Hg₄CdSe₄Te (Imm2, no. 44), Tl incorporated on the Hg sublattice (TlHg) (site 4 of 4), substitution level 1/12
functional: PET-OMat-S (machine-learned potential)
ΔE_sub: 0.0 eV

R8 silicon, substitutional Ge atom (GeSi) (site 2 of 2), substitution level 1/32
functional: DFT-r2SCAN
remark: doubtful
ΔE_sub: 0.2 eV

tetragonal scheelite BiVO4 (I41/a), Mg substituting for Bi, 1 in 4
functional: DFT-r2SCAN
remark: doubtful: it includes the strain energy of another functional's geometry
ΔE_sub: -0.9 eV

Hg2SeTe (R3m), Al substituting for Hg (next to 3 Se and 1 Te), 1 in 14
functional: DFT-r2SCAN
ΔE_sub: -0.9 eV

fluorite-type titanium hydride, Mn incorporated on the Ti sublattice (MnTi), substitution level 1/8
functional: PET-OMat-S (machine-learned potential)
ΔE_sub: 1.5 eV

WSSe, I incorporated on the Se sublattice (ISe) in a sheet, substitution level 1/12
functional: DFT-PBEsol
remark: doubtful
ΔE_sub: 2.1 eV

InGa2P2As (Imm2), Si substituting for As, 1 in 5
functional: MACE-MPA-0 (machine-learned potential)
ΔE_sub: 1.0 eV

AlGaO₃ (R3c, no. 161), Si incorporated on the Al sublattice (SiAl), substitution level 1/8
functional: DFT (LDA)
remark: doubtful: it includes the strain energy of another functional's geometry
ΔE_sub: 3.6 eV

Zn₂SiGeAs₄ (I4̄, no. 82), In incorporated on the Si sublattice (InSi), substitution level 1/4
functional: PBE+D3(BJ)
remark: doubtful: it includes the strain energy of another functional's geometry
ΔE_sub: 0.6 eV

Mo₃VN₄ (P3̄m1, no. 164), Mn incorporated on the vanadium sublattice (Mn_{V}), substitution level 1/4
functional: DFT-PBEsol
remark: doubtful
ΔE_sub: 1.7 eV

Zr₂CSe (R3̄m, no. 166), W incorporated on the Zr sublattice (WZr), substitution level 1/14
functional: AM05
remark: doubtful: it includes the strain energy of another functional's geometry
ΔE_sub: 2.6 eV

W₂VGe₃Si₃ (Cm, no. 8), As incorporated on the Si sublattice (As_{Si}) (next to 2 Ge, 3 Si, 2 V and 3 W), substitution level 1/9
functional: SevenNet-0 (machine-learned potential)
ΔE_sub: 0.7 eV

barium manganese arsenide (BaMn₂As₂) (I4/mmm, no. 139), Sr incorporated on the Ba sublattice (SrBa), substitution level 1/5
functional: MACE-MPA-0 (machine-learned potential)
ΔE_sub: 0.0 eV

rock-salt tin arsenide (Fm3̄m, no. 225), Si incorporated on the As sublattice (SiAs), substitution level 1/16
functional: DFT-PBE
ΔE_sub: 0.8 eV

NbZr₂N₃ (P3̄m1, no. 164), F incorporated on the N sublattice (FN) (next to 6 Zr), substitution level 1/12
functional: PET-MAD-S 1.6 (machine-learned potential)
ΔE_sub: 0.3 eV

MoW₃Si₈ (Cmmm, no. 65), Ta incorporated on the W sublattice (TaW) (site 1 of 2), substitution level 1/9
functional: SevenNet-0 (machine-learned potential)
ΔE_sub: 0.0 eV